First-principles data

compound & case & method & net unpaired spin inside the atomic Voronoi polyhedron [electrons] \\
\hline
monoclinic hafnium dioxide & titanium-zirconium pair (Ti(Hf)–Zr(Hf)), charge -1, spin 1/2, about C1 symmetry, nucleus: Hf with 7 O at 2.04 to 2.29 Å, 3.22 Å from the atom with the most spin & DD-PBE0 on HSE06 geometries & 0.001 \\